{"formula": "ordered Ba₀.₅Sr₀.₅PbO₃", "sg": "#26", "xc": "DFT (r2SCAN)", "net spin moment [μ_B/atom]": 0.00}
{"formula": "Ag₂S₃", "sg": "#43", "xc": "hybrid DFT (HSE06)", "net spin moment [μ_B/atom]": 0.00}